DFT results

crystal & symmetry & system & method & remark & result \\
\hline
substitutional As on one Si site 2.5 Å below the Si-terminated (112) surface of tetragonal WSi$_{2}$ & - & - & rev-vdW-DF2 & - & h_As above the clean-surface top atomic plane -2.48 Å; As offset from the lattice site 0.04 Å; r(As–nearest W) 2.60 Å; r(As–nearest Si) 2.65 Å; atoms-in-molecules (AIM) charge of arsenic -0.43 e; maximum host-atom displacement 0.22 Å \\
loss of one H atom from adsorbed CH$_{2}$C(C)CH to the Ru(10$\bar{1}$5) surface, leaving CH$_{2}$C(C)C* and H* & - & - & harmonic transition-state theory on r2SCAN+rVV10//rev-vdW-DF2 & the same calculation in rev-vdW-DF2 missed its lab check on barriers & log10 k$_{fwd}$ (s⁻¹) at 200 °C 9.4; log10 k$_{fwd}$ (s⁻¹) at 300 °C 10.1; log10 k$_{fwd}$ (s⁻¹) at 400 °C 10.6; lg(k$_{rev}$/s⁻¹) at 300 °C, site-normalised, unit coverages 6.9 \\
the gas-phase dissociative ionization e⁻ + GeMe3(iPr) → GeMe3⁺ + iPr + 2 e⁻ & - & - & PBE0-D3(BJ)//ωB97X-D3(BJ) & not checked against measurements & thermodynamic threshold energy at 0 K 9.26 eV \\
amorphous Si3N4 & - & reaction Si-N + H2S → Si-SH + H-N of one molecule with one Si-N bond, at one 1.81 Å bond picked as typical, with the attacked Si bonded to 4 N, and the leaving N to 3 Si at angles of 114° and 125° to the bond & r2SCAN on r2SCAN+rVV10 geometries & not checked against measurements; a learned potential made the glass; other bonds change too & energy of the unreacted molecule adjacent to the bond vs. the isolated molecule and guest-free glass 4.32 eV \\
w-AlN with 6.25% O on the anion sublattice and 2.08% compensating vacancies on the cation sublattice & - & film orientation: (0001), biaxial strain: -2%, cell: Al$_{47}$N$_{45}$O$_{3}$ & DFT (PBEsol) & the same calculation in r2SCAN+rVV10 missed its lab check & thickness-mode electromechanical coupling coefficient kt² 4.2 % \\
amorphous In-Ga-Zn oxide (In:Ga:Zn = 1:3:6) & - & Zn atom (bonded to 3 O; to 4 O without the defect; 1.66 Å from the defect) at an O vacancy (charge 0; the missing O was bonded to 4 Zn; nearest metals Zn at 1.6 Å, Zn at 1.7 Å, Zn at 1.8 Å, Zn at 1.9 Å and Zn at 2.7 Å) & LAK on r2SCAN geometries & such values missed their lab check; a learned potential made the glass & ⁶⁷Zn NQCC (C_Q) -19.8 MHz \\
dissociative (e,2e) ionization of gas-phase IrF(CO)$_{2}$ to CO⁺ and neutral IrF(CO) & - & - & CCSD(T)//ωB97X-D3(BJ) & not checked against measurements; includes a large, rough spin-orbit shift & thermodynamic threshold energy at 0 K 16.56 eV \\
O atom loss from gaseous RuO$_{2}$F to form RuOF & - & - & r2SCAN-D4//ωB97X-D3(BJ) & not checked against measurements; a ground state's spin is unsure & BDE at 0 K 5.36 eV \\
bixbyite In$_{2}$O$_{3}$ & Ia$\bar{3}$, No. 206 & defect pair of substitutional tin on the indium site and an indium vacancy, q = -2, In sites with In–O = 2.18 Å (×6) and In–O = 2.13–2.23 Å (×6), respectively & DFT (r2SCAN) & - & Bader effective charge of an individual O atom at a distance of 1.5 Å from the defect center -1.25 e; Bader effective charge of an individual O atom at a distance of 1.6 Å from the defect center -1.27 e; 3-atom average of the O net atomic charge (Bader) at 2.8 Å from the defect center -1.28 e; 2-atom average of the In net atomic charge (Bader) at 2.9 Å from the defect center 1.93 e; Bader effective charge of an individual O atom at a distance of 3.1 Å from the defect center -1.25 e; Bader effective charge of an individual O atom at a distance of 3.2 Å from the defect center -1.30 e \\
AlCl2(ads) on Al3Ta(110) with Al termination & - & - & rev-vdW-DF2 & - & d$_{min}$(Al–Ta), adsorbate Al to surface Ta 2.61 Å; shortest adsorbate-surface Al-Al bond length 2.91 Å; d$_{min}$(Cl–Al), adsorbate Cl to surface Al 2.59 Å; longest Al-Cl bond length in the adsorbate 2.24 Å \\
Si–Ga pair (neutral atoms, isolated) & - & ΔE = E$_{pair}$ − ΣE_atom, lowest electronic state identified & scalar-relativistic r2SCAN & not checked against measurements & interatomic potential at 0.2 Å 8277.5 eV; interatomic potential at 0.25 Å 5186.8 eV; interatomic potential at 0.3 Å 3389.3 eV; interatomic potential at 0.35 Å 2284.8 eV; interatomic potential at 0.4 Å 1591.0 eV; interatomic potential at 0.45 Å 1146.7 eV \\
cubic rocksalt (B1) Al$_{0.67}$Sc$_{0.33}$N with 16.7% lanthanum substitution on the cation sublattice & - & fully relaxed Al$_{24}$Sc$_{16}$La$_{8}$N$_{48}$ supercell, one special quasi-random structure & r2SCAN+rVV10 & - & effective coordination number of aluminum 4.5; average bond length of Al 2.003 Å; effective coordination number of scandium 5.3; average bond length of Sc 2.204 Å; effective coordination number of lanthanum 5.4; average bond length of La 2.469 Å \\